crystal; space group; case; theory; remark; closest silicon–boron distance, charge state +1 [Å]; Δr(Si) from the lattice site, q = +1 [Å]; closest silicon–boron distance, charge state 0 [Å]; Δr(Si) from the lattice site, q = 0 [Å]
zinc-blende BP; F-43m; Si on P's site; HSE06; this charge state isn't settled; 1.98; 0.04; 1.99; 0.02